Computed values

When the gas-phase abstraction Ru(acac)2(CO)2 + CH3 → Ru(CH3C(O)CHC(CH2)O)(acac)(CO)2 + CH4 (acac: acetylacetonate) is calculated with PW6B95-D3(BJ)//ωB97X-D3(BJ) (remark: the same calculation in ωB97M-V missed its lab check on transition metals' reaction enthalpies), the enthalpy change from reactants to products at 298 K is -51.1 kJ mol⁻¹.

When gas-phase ligand exchange between ScHBr<sub>2</sub> and SiH<sub>4</sub> to form ScH<sub>2</sub>Br and SiH<sub>3</sub>Br is calculated with PW6B95-D3(BJ)//ωB97X-D3(BJ) (remark: not checked against measurements), the enthalpy change from reactants to products at 298 K is 147.0 kJ mol⁻¹.

When the gas-phase protolysis Ni(Me-amd)2 + HI → Ni(Me-amd)I + HMe-amd (HMe-amd: N,N'-dimethylacetamidine, Me-amd: N,N'-dimethylacetamidinate) is calculated with PW6B95-D3(BJ)//ωB97X-D3(BJ) (remark: the same calculation in ωB97M-V missed its lab check on transition metals' reaction enthalpies), the enthalpy change from reactants to products at 298 K is -46.1 kJ mol⁻¹.

When CoCl<sub>2</sub> + SiH<sub>2</sub>Cl<sub>2</sub> → CoH(SiHCl<sub>2</sub>)Cl<sub>2</sub> (gas phase, oxidative addition) is calculated with PW6B95-D3(BJ)//ωB97X-D3(BJ) (remark: the same calculation in ωB97M-V missed its lab check on transition metals' reaction enthalpies; a species has a lower, rearranged form), the enthalpy change from reactants to products at 298 K is 217.1 kJ mol⁻¹.

We ran CCSD(T)//ωB97X-D3(BJ) on the gas-phase protolysis HfF4 + HBr → HfBrF3 + HF (remark: the same calculation in ωB97M-V missed its lab check on transition metals' reaction enthalpies) and found that its enthalpy change from reactants to products at 298 K is 21.5 kJ mol⁻¹.

When the gas-phase ligand exchange ScCp2Cl + Al(CH3)3 → Sc(CH3)CpCl + Al(CH3)2Cp is calculated with r²SCAN-D4//ωB97X-D3(BJ) (remark: not checked against measurements), the enthalpy change from reactants to products at 298 K is 143.1 kJ mol⁻¹.

We ran PBE0-D3(BJ)//ωB97X-D3(BJ) on the gas-phase abstraction SiCl(CH3)3 + Br → SiCl(CH2)(CH3)2 + HBr and found that its enthalpy change from reactants to products at 298 K is 55.8 kJ mol⁻¹.

We ran ωB97M-V//ωB97X-D3(BJ) on the gas-phase silylation MoH2Cp2 + SiHCl3 → MoH(SiCl3)Cp2 + H2 (remark: not checked against measurements) and found that its enthalpy change from reactants to products at 298 K is -77.2 kJ mol⁻¹, its Gibbs free energy change for the reaction at 100 °C and 1 bar is -55.2 kJ mol⁻¹, its Gibbs free energy change for the reaction at 200 °C and 1 bar is -49.3 kJ mol⁻¹, its Gibbs free energy change for the reaction at 300 °C and 1 bar is -43.6 kJ mol⁻¹ and its Gibbs free energy change for the reaction at 400 °C and 1 bar is -38.1 kJ mol⁻¹.

We ran r²SCAN-D4//ωB97X-D3(BJ) on the gas-phase protolysis SiH2IN(CH3)2 + HI → SiHI2N(CH3)2 + H2 and found that its enthalpy change from reactants to products at 298 K is -71.3 kJ mol⁻¹.

When the gas-phase abstraction Si(CH3)3(N(CH3)2) + Br → Si(CH2)(CH3)2(N(CH3)2) + HBr is calculated with ωB97M-V//ωB97X-D3(BJ), the enthalpy change from reactants to products at 298 K is 65.5 kJ mol⁻¹, the Gibbs free energy change for the reaction at 100 °C and 1 bar is 54.0 kJ mol⁻¹, the Gibbs free energy change for the reaction at 200 °C and 1 bar is 50.8 kJ mol⁻¹, the Gibbs free energy change for the reaction at 300 °C and 1 bar is 47.6 kJ mol⁻¹ and the Gibbs free energy change for the reaction at 400 °C and 1 bar is 44.4 kJ mol⁻¹.

We ran ωB97M-V//ωB97X-D3(BJ) on gas-phase ligand exchange between MoH<sub>2</sub>Cl<sub>2</sub> and AlH<sub>3</sub> to form MoH<sub>3</sub>Cl and AlH<sub>2</sub>Cl (remark: not checked against measurements) and found that its enthalpy change from reactants to products at 298 K is -14.1 kJ mol⁻¹, its Gibbs free energy change for the reaction at 100 °C and 1 bar is -16.3 kJ mol⁻¹, its Gibbs free energy change for the reaction at 200 °C and 1 bar is -17.1 kJ mol⁻¹, its Gibbs free energy change for the reaction at 300 °C and 1 bar is -18.0 kJ mol⁻¹ and its Gibbs free energy change for the reaction at 400 °C and 1 bar is -18.8 kJ mol⁻¹.

When gas-phase ligand exchange between SnH<sub>2</sub>(CH<sub>3</sub>)<sub>2</sub> and SiH<sub>4</sub> to form SnH<sub>3</sub>(CH<sub>3</sub>) and SiH<sub>3</sub>CH<sub>3</sub> is calculated with ωB97M-V//ωB97X-D3(BJ) (remark: not checked against measurements), the enthalpy change from reactants to products at 298 K is -18.6 kJ mol⁻¹, the Gibbs free energy change for the reaction at 100 °C and 1 bar is -20.6 kJ mol⁻¹, the Gibbs free energy change for the reaction at 200 °C and 1 bar is -21.5 kJ mol⁻¹, the Gibbs free energy change for the reaction at 300 °C and 1 bar is -22.4 kJ mol⁻¹ and the Gibbs free energy change for the reaction at 400 °C and 1 bar is -23.4 kJ mol⁻¹.